Task: estimate the r2SCAN on HSE06 geometries result for a pair made of a substitutional silicon impurity at the aluminum site and a substitutional carbon impurity at the nitrogen site in 2H-AlN (charge +1, spin 1/2, about Cs symmetry, nucleus: Al with 4 N at 1.88 to 1.94 Å, 2.95 Å from the atom with the most spin) (remark: the sign means little, as η is near 1).
Answer: ²⁷Al nuclear quadrupole coupling constant (NQCC) 3.40 MHz

Task: estimate the HSE result for a pair made of a substitutional zirconium impurity at the aluminum site and a substitutional nitrogen impurity at the oxygen site in corundum (Al2O3) (charge +1, spin 1/2, about C1 symmetry, nucleus: Al with 5 O at 1.86 to 2.00 Å and 1 N at 1.91 Å, 1.91 Å from the atom with the most spin).
Answer: ²⁷Al nuclear quadrupole coupling constant (NQCC) -5.09 MHz, EFG asymmetry (V_xx − V_yy)/V_zz 0.38, atomic spin population (Voronoi partitioning) 0.001 electrons, PAW-sphere s spin population of the atom -0.002 electrons, atomic p spin population ρ_p (PAW sphere) -0.003 electrons and d-orbital spin population in the atom's PAW sphere 0.001 electrons